{"formula": "YAsS₄", "sg": "P-1", "case": "two-dimensional (2D) nanosheet, 2L", "xc": "HSE06+D3", "theoretical direct band gap [eV]": 2.722}